rev-vdW-DF2 gives the transition state for diffusion of Cl into the Si-terminated NbSi2(10-12) surface (1.0 Cl atoms/nm², between its most stable site up to 2.15 Å deep and that 2.15 to 4.3 Å deep) (remark: rough, as the saddle is mainly a motion of other atoms; the saddle leads to a state with a displaced host atom) a Cl vib. freq. (fixed host, lower of 2 modes ⊥ to path) of 216 1/cm and a higher frequency of the two Cl modes orthogonal to the reaction coordinate in a rigid host of 257 1/cm.
rev-vdW-DF2 predicts that Cl absorbed interstitially beneath the Al-terminated (110) surface of γ-phase TiAl (indices of the four-atom cell, 1.5 Cl atoms/nm², most stable site 2.15 to 5 Å deep) (remark: metastable, as a structure with a displaced host atom lies lower) has a frequency ν of the softest of the three localized Cl modes with the host held fixed of 333 1/cm, an intermediate frequency among the three frozen-host vibrational modes of the chlorine atom of 338 1/cm and a highest of the three vibrational frequencies of Cl (host atoms fixed) of 372 1/cm.
r2SCAN meta-GGA predicts that an additional Cl atom in a-Ru<sub>37</sub>Ta<sub>37</sub>N<sub>26</sub> (in one cell, at the most stable site, with nearby atoms N 2.64, Ta 2.64, Ta 2.66, Ta 2.69, N 2.77, Ta 2.82, N 2.88, N 2.89, N 2.90, Ta 2.92, Ta 3.36 Å away) (remark: a learned potential made the glass) has a frequency of the lowest of three localized Cl vibrations with the host held fixed of 180 1/cm, a partial-Hessian vibrational frequency (only the Cl atom displaced, middle of three modes) of 214 1/cm and a highest of the three Cl vibrational frequencies with host atoms fixed of 293 1/cm.